Computed values

lanthanum rhodium silicide (LaRh2Si2) [I4/mmm, no. 139] by r²SCAN → electron–phonon coupling constant λ 0.43, percentage of the electron-phonon coupling constant λ from the three lowest branches 32 %, superconducting Tc 0.58 K, Tc (anisotropic) 0.94 K, McMillan Tc 0.69 K, Allen–Dynes Tc 0.71 K